## a-SiO$_{2}$/largely crystalline HfO$_{2}$ with a dipole layer of mixed oxide, 75% Ce plus 25% Al
r²SCAN with HSE06's opening results
remark: a learned potential made the glass
calculated slab gap: 2.620 eV

## amorphous SiO2/largely crystalline HfO2 with an oxide layer of 50% Mg and 50% Sr
r²SCAN with HSE06's opening results
remark: a learned potential made the glass
calculated slab gap: 4.841 eV

## a-SiO$_{2}$/largely crystalline HfO$_{2}$ with a dipole layer of mixed oxide, 75% Al plus 25% Ti
r²SCAN with HSE06's opening results
remark: a learned potential made the glass
calculated slab gap: 4.526 eV

## amorphous SiO$_{2}$/predominantly crystalline HfO$_{2}$ with an oxide layer of 50% dysprosium and 50% radium at 3.6×10¹⁴ cations/cm²
r²SCAN with HSE06's opening results
remark: a learned potential made the glass; this method failed its lab check; 4f levels left out
calculated slab gap: 4.970 eV